Computed values

Calculations on an orthorhombic ScSi (001)/tetragonal ZrGeO4 (001) stack with r2SCAN+rVV10 yield a minimum interfacial distance of 1.73 Å and a potential step due to the interface dipole of -1.13 eV. Calculations on a trigonal Ta2N (10-10)/cubic GaP (110) stack with r2SCAN+rVV10 yield a minimum interfacial distance of 2.47 Å and a potential step due to the interface dipole of -0.411 eV. Calculations on the cubic VRh3 (110)/orthorhombic Sb2S3 (101) contact, lattice match 2 with r2SCAN+rVV10 with HSE06 band edges (remark: this method failed a lab check: a barrier's change between two metals on one substrate) yield an n-type Schottky barrier height of 0.970 eV and a p-type Schottky barrier height of 0.815 eV. Calculations on a tetragonal Sr2ZnN2 (001)/cubic CaS (100) stack with r2SCAN+rVV10 yield a work of interfacial separation of 1.45 J m-2, a minimum interfacial distance of 2.56 Å and a potential step due to the interface dipole of -2.49 eV. Calculations on a cubic ErMg (110)/tetragonal Cu2ZnGeS4 (110) stack, lattice match 2 with r2SCAN+rVV10 yield a minimum interfacial distance of 2.39 Å and a potential step due to the interface dipole of -1.19 eV. Calculations on a cubic K2Se (110)/orthorhombic AlGaN2 (100) [wurtzite (11-20)] stack with r2SCAN+rVV10 yield a work of interfacial separation of 0.703 J m-2, a minimum interfacial distance of 2.47 Å and a potential step due to the interface dipole of -1.38 eV. With r2SCAN+rVV10 with HSE06 band edges, we obtain for the SiO2 (101) [P41212]/hexagonal BN (0001) heterojunction a band offset VBM(film) − VBM(substrate) of -2.64 eV and a band offset CBM(film) − CBM(substrate) of -0.606 eV. With r2SCAN+rVV10 with HSE06 band edges, we obtain for the tetragonal MoO2 (100)/cubic Li2O (111) contact, lattice match 2 (remark: this method failed a lab check: a barrier's change between two metals on one substrate) an n-type Schottky barrier height of 5.75 eV and a p-type Schottky barrier height of 0.915 eV.